Computed values

Within GW (G₀W₀@r²SCAN), Ag3F7Si [Cm] is found to have a calculated bandgap of 3.65 eV.
Within HSE, Cl6STl2 [Fm-3m] (at the lattice parameters of Cs2SCl6) is found to have a calculated bandgap of 3.06 eV.
Within r²SCAN, AlGa2InO6 [R-3] is found to have a calculated bandgap of 3.35 eV.
TiV5 [P2/m] was studied in HSE, where its calculated bandgap equals 0.00 eV.
Within HSE, AuF6Li [R-3] (at the lattice parameters of AuAgF6) is found to have a calculated bandgap of 4.12 eV.
Au2S3SeSiSr [P1] was studied in r²SCAN0+SOC, where its calculated bandgap equals 2.53 eV.
Mg4ZnS2Se3 [Imm2] (+1.5% biaxial strain in the (001) plane, other dimensions held) was studied in r²SCAN, where its calculated bandgap equals 3.07 eV.
Within GGA-PBEsol, C3Si11 [R3m] is found to have a calculated bandgap of 0.00 eV.
SnHfSi2O8 [P2/m] (on the lattice of SnGeSi2O8) was studied in HSE, where its calculated bandgap equals 3.96 eV.
Within r²SCAN, Be3CdSe4 [P-43m] is found to have a calculated bandgap of 3.21 eV.
Within HSE, Ti2NbIn [Fm-3m] is found to have a calculated bandgap of 0.00 eV.
Within rVV10+SOC, ReSeTe [P3m1] is found to have a calculated bandgap of 0.00 eV.